Computed values

[SCAN+rVV10] ordered Sc₀.₇₅In₀.₂₅N [Pmmm], +2.4% equibiaxial strain in (010): volume = 12.0 Å³/atom
[DFT-r2SCAN] ThNBr [P4/nmm]: volume = 22.5 Å³/atom
[optB86b-vdW] MoCl₆ [P3̄1m]: volume = 24.2 Å³/atom
[WC] Ba3SrGe2S8 [Pm]: volume = 26.4 Å³/atom